DFT results

With RPBE//rev-vdW-DF2, we obtain for CH2C(O)O/Ru(0001) (remark: the same calculation in rev-vdW-DF2 missed its lab check) an E_form (ref. CH4(g), H2O(g), H2(g)) of 2.99 eV. Calculations on CHCHCHCC adsorbed on Mo(111) with optB88-vdW//rev-vdW-DF2 (remark: the same calculation in rev-vdW-DF2 missed its lab check) yield a formation energy (reference species: CH4(g), H2(g)) of 3.86 eV. Calculations on CFO/Rh(211) with optB88-vdW//rev-vdW-DF2 (remark: the same calculation in rev-vdW-DF2 missed its lab check) yield a formation energy ΔE_f with respect to gaseous H2O, CH4, HF and H2 of 1.22 eV. Calculations on N on O's site in amorphous InGaZnO4 (at an O site originally bonded to Ga at 1.92 Å, Zn at 2.00 Å, Ga at 2.11 Å, In at 2.25 Å, Fermi level at the conduction band minimum, against ½N2 and ½O2) with HISS (remark: a learned potential made the glass; not checked against measurements, and a related check on crystals missed; one site in one model) yield an E_f (q = +1) of 6.31 eV and an E_f (q = -1) of 3.46 eV.